We ran DFT-r2SCAN on Zn on C's site in C (Fd-3m) (in its lowest form at each charge) and found that its minimum principal component of the elastic dipole tensor, charge state -1, Fermi level at the valence band maximum (positive for expansion) is 21.1 eV, its intermediate principal double-force moment of the defect (elastic dipole, positive = expansive), charge -1, Fermi level at the top of the valence band is 32.8 eV and its maximum principal elastic dipole, charge -1, EF − E_VBM = 0 (positive for expansion) is 32.8 eV.
We ran DD-r2SCAN + one-dimensional multiphonon theory with HSE06 coupling on interstitial H in sinoite (Si2N2O) (N↑ − N↓ equivalent to 0 μB at q = +1 and 1 μB at q = 0) (remark: a lower electronic state was found; one charge is never the lowest (negative U); the carrier changes its orbital on the way; one vibration describes it poorly; from an extrapolated curve; other routes probably dominate; such values missed their lab check badly, and real capture can be far faster) and found that its electron capture cross-section σn at 300 K via direct multiphonon emission, defect charge q = +1 before capture is 1.1e-14 cm².
We ran r2SCAN+rVV10 on monoclinic (P21/c) Hf0.5Zr0.5O2 with Ga on 6.25% of the cation sites and compensating vacancies on 1.56% of the O sites (stress-free, one quasi-random Hf15Zr15Ga2O63 cell) (remark: not checked against measurements) and found that its direction-averaged optical permittivity is 4.67.
When the reaction SiMe3(NMe2) → SiMe3* + NMe2* (dissociative adsorption) on bare α-Al2O3(0001) (1.37 nm² cell) is calculated with HSE06-D3(BJ)//r2SCAN+rVV10 (remark: r2SCAN+rVV10 missed its lab check on barriers), the ΔE‡ (from the adsorbed state) is 1.79 eV, the ETS − E(separated reactants) is -0.75 eV and the reverse activation energy is 0.76 eV.